DFT results

Si on Hf's site near the interface of monoclinic HfO2(001) on amorphous SiO2, 5.8 Å into the monoclinic HfO<sub>2</sub> layer from interface 1, 7-fold coordinated by O by HSE06 (remark: one site in one model; this method missed its lab check) => -1/-2 trap level above the valence band edge of amorphous SiO<sub>2</sub> 5.51 eV, energy from the -1/-2 transition level up to the amorphous SiO<sub>2</sub> CBM 1.96 eV
boron in place of silicon close to where SiO<sub>2</sub> meets the polar surfaces of the 4H polytype of SiC, C-coordinated site (CN = 4) in 4H-SiC, d = 1.5 Å from interface 2, (000-1) C face in contact with SiO<sub>2</sub> by HSE06 (remark: one site in one model; this method missed its lab check) => 0/-1 trap level above the valence band edge of amorphous SiO<sub>2</sub> 3.34 eV, energy from the 0/-1 transition level up to the amorphous SiO<sub>2</sub> CBM 4.13 eV
Si-site vacancy close to the SiO<sub>2</sub>/Si<sub>0.5</sub>Ge<sub>0.5</sub>(001) interface with relaxed Si<sub>0.5</sub>Ge<sub>0.5</sub>, 0.8 Å into the Si0.5Ge0.5 from interface 2, at a site bonded to 1 Ge + 2 O + 1 Si by HSE06 (remark: one site in one model; the defect moves or rebonds away from this site; this method missed its lab check) => -1/-2 trap level above the valence band edge of amorphous SiO<sub>2</sub> 4.89 eV, energy from the -1/-2 transition level up to the amorphous SiO<sub>2</sub> CBM 2.58 eV